With DFT-LDA, we obtain for Mo$_4$CrNb [P2/m] a N(E) within ~0.4 eV of E$_F$ of 0.626 states/eV per atom.
With HSE12, we obtain for Ga$_5$Rh$_6$Sc [C2/m] a N(E) within ~0.4 eV of E$_F$ of 0.207 states/eV per atom.
Calculations on ordered Co$_2$FeSi$_{0.25}$Ge$_{0.75}$ [Pm$\bar{3}$m] with DFT (PBEsol) yield a N(E) within ~0.4 eV of E$_F$ of 1.175 states/eV per atom, a spin polarisation near the Fermi level of -66.80 %, a maximum local spin moment of 2.733 Bohr magnetons, a magnetocrystalline anisotropy energy (MAE, easy axis positive) of 0.000 meV per atom, a magnetocrystalline anisotropy energy density (positive for an easy axis) of 0.000 MJ/m³ and a μ$_{orb}$ of the most magnetic element of 0.071 Bohr magnetons.
Calculations on Mn$_2$LaBSi$_2$ [P4/mmm] with HSE06 hybrid DFT yield a N(E) within ~0.4 eV of E$_F$ of 0.205 states/eV per atom, a spin polarisation near the Fermi level of -2.50 % and a maximum local spin moment of 3.002 Bohr magnetons.